Zr2Co3Ge4 in Cmce, (101) surface, no spin
functional: r2SCAN
work function: 4.35 eV

(110) Tb<sub>3</sub>Cu<sub>2</sub>Ge<sub>4</sub> surface in C2/m
functional: r2SCAN
work function: 3.43 eV